Simulation summary

r2SCAN meta-GGA run on BiAlO3 in Pcca, #54, at 600 K finished: intragrain lattice thermal conductivity along a for a grain size of 100 nm = 2.9 W/m-K, lattice thermal conductivity along the b axis within a single 100 nm grain = 2.1 W/m-K, c-axis lattice thermal conductivity of a single 100 nm grain = 1.3 W/m-K
r2SCAN+U run on EuFeTeO6 in P-31c, #163, at 600 K finished: intragrain lattice thermal conductivity along a for a grain size of 100 nm = 2.7 W/m-K, lattice thermal conductivity along the b axis within a single 100 nm grain = 2.7 W/m-K, c-axis lattice thermal conductivity of a single 100 nm grain = 2.4 W/m-K
r2SCAN meta-GGA run on La2ScGaO6 in P21/c, #14, at 300 K finished: intragrain lattice thermal conductivity along a for a grain size of 100 nm = 3.2 W/m-K, lattice thermal conductivity along the b axis within a single 100 nm grain = 2.7 W/m-K, c-axis lattice thermal conductivity of a single 100 nm grain = 3.1 W/m-K
r2SCAN+rVV10 run on KHo2CuSe4 in Cmcm, #63, at 300 K finished: intragrain lattice thermal conductivity along a for a grain size of 100 nm = 2.5 W/m-K, lattice thermal conductivity along the b axis within a single 100 nm grain = 1.0 W/m-K, c-axis lattice thermal conductivity of a single 100 nm grain = 1.2 W/m-K
r2SCAN meta-GGA run on scheelite thorium orthogermanate, at 600 K finished: intragrain lattice thermal conductivity along a for a grain size of 100 nm = 3.4 W/m-K, lattice thermal conductivity along the b axis within a single 100 nm grain = 3.4 W/m-K, c-axis lattice thermal conductivity of a single 100 nm grain = 2.9 W/m-K
r2SCAN meta-GGA run on OsPS in P21/c, #14, at 600 K finished: intragrain lattice thermal conductivity along a for a grain size of 100 nm = 10 W/m-K, lattice thermal conductivity along the b axis within a single 100 nm grain = 9.8 W/m-K, c-axis lattice thermal conductivity of a single 100 nm grain = 11 W/m-K
r2SCAN+U run on Mn2ZrGe4O12 in P4/nbm, #125, at 300 K finished: intragrain lattice thermal conductivity along a for a grain size of 100 nm = 2.6 W/m-K, lattice thermal conductivity along the b axis within a single 100 nm grain = 2.6 W/m-K, c-axis lattice thermal conductivity of a single 100 nm grain = 3.4 W/m-K
r2SCAN+U run on brownmillerite-type La2Co2O5, at 300 K finished: intragrain lattice thermal conductivity along a for a grain size of 100 nm = 2.0 W/m-K, lattice thermal conductivity along the b axis within a single 100 nm grain = 1.5 W/m-K, c-axis lattice thermal conductivity of a single 100 nm grain = 2.2 W/m-K
r2SCAN+U+rVV10 run on vanadium tribromide in P-1, #2, at 600 K finished: intragrain lattice thermal conductivity along a for a grain size of 100 nm = 1.3 W/m-K, lattice thermal conductivity along the b axis within a single 100 nm grain = 1.2 W/m-K, c-axis lattice thermal conductivity of a single 100 nm grain = 0.54 W/m-K
r2SCAN meta-GGA run on Mg2ZnS3 in Cc, #9, at 300 K finished: intragrain lattice thermal conductivity along a for a grain size of 100 nm = 6.5 W/m-K, lattice thermal conductivity along the b axis within a single 100 nm grain = 5.7 W/m-K, c-axis lattice thermal conductivity of a single 100 nm grain = 6.8 W/m-K
r2SCAN meta-GGA run on ZnGa2SeS3 in P1, #1, at 300 K finished: intragrain lattice thermal conductivity along a for a grain size of 100 nm = 4.5 W/m-K, lattice thermal conductivity along the b axis within a single 100 nm grain = 4.6 W/m-K, c-axis lattice thermal conductivity of a single 100 nm grain = 5.7 W/m-K
r2SCAN+rVV10 run on cadmium(II) selenide in P63mc, #186, at 300 K finished: intragrain lattice thermal conductivity along a for a grain size of 100 nm = 2.8 W/m-K, lattice thermal conductivity along the b axis within a single 100 nm grain = 2.8 W/m-K, c-axis lattice thermal conductivity of a single 100 nm grain = 2.6 W/m-K